Compound, Space group, Case, Theory, Remark, Result
AlMgZnSbO6, R3, -, SevenNet-l3i5+D3(BJ) (machine-learned potential), -, C44 89.99 GPa; maximum zone-centre phonon frequency ω_max of the modelled cell 722.8 cm^-1; mixing enthalpy with respect to R3 AlZn2SbO6 and R3 AlMg2SbO6 0.031 meV atom⁻¹; Poisson's ratio from the Hill-averaged bulk and shear moduli 0.280; polycrystalline P-wave velocity 7.601 km/s; shear sound speed (polycrystalline) 4.202 km/s
Fe2CoNi4(11-20) slab, R3m, 3.7 Å film, DFT-PBEsol, -, WF 4.5 eV
Y3PtIn3Sn2, P-62m, -, DFT-r2SCAN, -, E_form -0.8 eV atom⁻¹
InGa3N2Sb2, Cm, "(010) surface, 5.7 Å film", DFT-r2SCAN, -, electron affinity (EA) 4.2 eV
ordered WS1.5Te0.5, Cm, "two-dimensional structure, 1 layer", HSE06+D3(BJ), doubtful: it includes the strain energy of another functional's geometry, E_form -0.6 eV atom⁻¹
TaO2F, Imma, "Hf on the Ta site, 1 in 8", DFT-HSE06, doubtful, M_tot per cell 1 Bohr magnetons
ordered ScTe0.125Se0.875, C2/m, -, DFT-PBEsol, -, volume 20 Å3/atom
Hf2SnS4Se2, Cm, -, HSE06+D3(BJ), -, computed widest gap in the density of states around E_F 1.388 eV; computed energy gap between occupied and unoccupied states 1.388 eV